Simulation summary

We ran PBEsol on AlGaAs₂ (space group Cm, No. 8) and found that its compression modulus is 72 GPa.
When a neutral O interstitial (Oᵢ) in ScPb₂TaO₆ (space group Amm2, No. 38) (30-atom host supercell) is calculated with PBE0, the calculated largest energy gap near the Fermi level is 4.463 eV and the calculated occupied-unoccupied gap is 4.463 eV.
When the FeRh₂Ni (112̄0) surface (space group P6̄m2, No. 187) (film thickness 7.8 Å) is calculated with PET-OMat-S (machine-learned potential), the E_surf is 2.24 J/m2.
When a two-dimensional (2D) nanosheet of NbWS₄ (space group Cm, No. 8) (2L) is calculated with PBE, the work function φ is 5.91 eV.